compound  space group  system  functional  remark  result
monoclinic HfO2  P21/c  Sn on Hf's site next to a vacancy of O, charge +1, spin 1/2, on the O site with 3 Hf at a mean 2.08 Å, about C1 symmetry, nucleus: O with 3 Hf at 2.06 to 2.09 Å, 3.54 Å from the atom with the most spin  HSE06  this charge is never the stable one  isotropic ¹⁷O hyperfine coupling a -7.37 MHz; axial ¹⁷O hyperfine coupling b (A∥ = a + 2b) -2.16 MHz; net spin on the atom (in its Voronoi cell) 0.029 electrons; net s spin on the atom (in its PAW sphere) 0.001 electrons; net p spin on the atom (in its PAW sphere) 0.010 electrons
α-quartz SiO2  P3_221, trigonal  As_Si-C_O complex, charge 0, spin 1/2, about C1 symmetry, nucleus: O with 2 Si at 1.60 to 1.61 Å, 2.87 Å from the atom with the most spin  HSE06  -  isotropic ¹⁷O hyperfine coupling a -4.01 MHz; axial ¹⁷O hyperfine coupling b (A∥ = a + 2b) -3.32 MHz; quadrupole coupling eQVzz/h of ¹⁷O -4.80 MHz; field-gradient asymmetry η 0.29; net spin on the atom (in its Voronoi cell) 0.019 electrons; net s spin on the atom (in its PAW sphere) 0.001 electrons
InGaZnO4  P2/m, monoclinic  Sn_Ga-O_i complex, Ga and Zn ordered in rows, charge 0, spin 1/2, about C1 symmetry, nucleus: O with 1 Ga at 1.84 Å, 2 Zn at 2.14 to 2.15 Å and 1 In at 2.38 Å, with the most spin  DD-PBE0 on HSE06 geometries  this charge is never the stable one  isotropic ¹⁷O hyperfine coupling a -72.4 MHz; axial ¹⁷O hyperfine coupling b (A∥ = a + 2b) -87.2 MHz; quadrupole coupling eQVzz/h of ¹⁷O -7.76 MHz; net spin on the atom (in its Voronoi cell) 0.519 electrons
alpha-Al2O3  -  C_Al-O_i complex, charge +2, spin 1/2, about C1 symmetry, nucleus: O with 1 O at 1.40 Å and 3 Al at 1.93 to 2.09 Å, 3.22 Å from the atom with the most spin  r²SCAN on HSE06 geometries  in a test radical the isotropic part was over 25% off the all-electron value  isotropic ¹⁷O hyperfine coupling a -7.73 MHz; axial ¹⁷O hyperfine coupling b (A∥ = a + 2b) -8.50 MHz
sinoite (Si2N2O)  -  F_O-V_N complex, charge -1, spin 1/2, about C1 symmetry, nucleus: O with 2 Si at 1.63 to 1.64 Å, 4.39 Å from the atom with the most spin  r²SCAN on HSE06 geometries  in a test radical the isotropic part was over 25% off the all-electron value  isotropic ¹⁷O hyperfine coupling a -21.5 MHz; axial ¹⁷O hyperfine coupling b (A∥ = a + 2b) -1.19 MHz
monoclinic Ga2O3  -  N_O-N_O complex, charge +1, spin 1/2, on the O site with 3 Ga at a mean 1.87 Å and the O site with 3 Ga at a mean 1.87 Å, about C2h symmetry, nucleus: O with 3 Ga at 1.84 to 1.95 Å, 3.18 Å from the atom with the most spin, mean of 4 alike  r²SCAN on HSE06 geometries  this charge is never the stable one; in a test radical the isotropic part was over 25% off the all-electron value  isotropic ¹⁷O hyperfine coupling a -2.58 MHz; axial ¹⁷O hyperfine coupling b (A∥ = a + 2b) -3.10 MHz
monoclinic ZrO2  P21/c  Al on Zr's site, charge +1, spin 1, about C1 symmetry, nucleus: O with 1 Al at 2.10 Å and 2 Zr at 2.28 to 2.41 Å, with the most spin  HSE06  a lower, rearranged state exists  isotropic ¹⁷O hyperfine coupling a -26.7 MHz; axial ¹⁷O hyperfine coupling b (A∥ = a + 2b) -63.6 MHz; quadrupole coupling eQVzz/h of ¹⁷O -14.2 MHz; field-gradient asymmetry η 0.19; net spin on the atom (in its Voronoi cell) 0.918 electrons; net s spin on the atom (in its PAW sphere) 0.013 electrons
anatase TiO2  I4_1/amd, tetragonal  point defect Al_Ti, charge 0, spin 1/2, about Cs symmetry, nucleus: O with 1 Al at 1.94 Å and 2 Ti at 2.07 to 2.28 Å, with the most spin  r²SCAN on HSE06 geometries  a lower, rearranged state exists; in a test radical the isotropic part was over 25% off the all-electron value  isotropic ¹⁷O hyperfine coupling a -98.0 MHz; axial ¹⁷O hyperfine coupling b (A∥ = a + 2b) -121 MHz
HfZrO4  Pc, monoclinic  point defect La_Hf, polar orthorhombic phase, Hf and Zr in alternate (001) planes, charge +1, spin 1, about C1 symmetry, nucleus: O with 1 O at 2.08 Å, 2 Hf at 2.20 to 2.26 Å and 2 Zr at 2.21 to 2.32 Å, 6.37 Å from the atom with the most spin  HSE06  a lower, rearranged state exists; the defect's images may have set the spin's place  isotropic ¹⁷O hyperfine coupling a -34.7 MHz; axial ¹⁷O hyperfine coupling b (A∥ = a + 2b) -32.0 MHz; quadrupole coupling eQVzz/h of ¹⁷O -6.17 MHz; field-gradient asymmetry η 0.25; net spin on the atom (in its Voronoi cell) 0.390 electrons; net s spin on the atom (in its PAW sphere) 0.011 electrons
bixbyite In2O3  Ia-3  Zn on In's site next to a vacancy of In, charge -1, spin 1/2, on the In site with 6 O at a mean 2.18 Å and the In site with 6 O at a mean 2.19 Å, about C1 symmetry, nucleus: O with 4 In at 2.16 to 2.26 Å, 3.62 Å from the atom with the most spin  PBEsol on HSE06 geometries  -  isotropic ¹⁷O hyperfine coupling a -4.81 MHz; axial ¹⁷O hyperfine coupling b (A∥ = a + 2b) -3.72 MHz; quadrupole coupling eQVzz/h of ¹⁷O -1.15 MHz; net spin on the atom (in its Voronoi cell) 0.021 electrons
rocksalt MgO  -  point defect C_O, charge 0, spin 1, about D3d symmetry, nucleus: O with 6 Mg at 2.10 Å, 5.95 Å from the atom with the most spin, mean of 6 alike  r²SCAN on HSE06 geometries  in a test radical the isotropic part was over 25% off the all-electron value  isotropic ¹⁷O hyperfine coupling a -0.35 MHz; axial ¹⁷O hyperfine coupling b (A∥ = a + 2b) -0.19 MHz
wurtzite ZnO  -  point defect V_Zn, charge 0, spin 1, about Cs symmetry, nucleus: O with 3 Zn at 1.89 to 1.90 Å, 3.51 Å from the atom with the most spin  HSE06  -  isotropic ¹⁷O hyperfine coupling a -3.59 MHz; axial ¹⁷O hyperfine coupling b (A∥ = a + 2b) -3.41 MHz; quadrupole coupling eQVzz/h of ¹⁷O 2.99 MHz; field-gradient asymmetry η 0.04; net spin on the atom (in its Voronoi cell) 0.043 electrons; net s spin on the atom (in its PAW sphere) 0.001 electrons
β-Si3N4  P63/m  O on N's site next to interstitial O, charge 0, spin 1/2, on the N site with 3 Si at a mean 1.73 Å, about Cs symmetry, nucleus: O with 1 Si at 1.64 Å, part of the defect and with the most spin  HSE06  -  isotropic ¹⁷O hyperfine coupling a -48.1 MHz; axial ¹⁷O hyperfine coupling b (A∥ = a + 2b) -106 MHz; quadrupole coupling eQVzz/h of ¹⁷O -10.8 MHz; field-gradient asymmetry η 0.55; net spin on the atom (in its Voronoi cell) 0.652 electrons; net s spin on the atom (in its PAW sphere) 0.010 electrons